Ge₂SSe (R-3m) was studied in PBE, where its lowest zone-centre optic mode frequency (negative when imaginary) equals -106.0 cm⁻¹.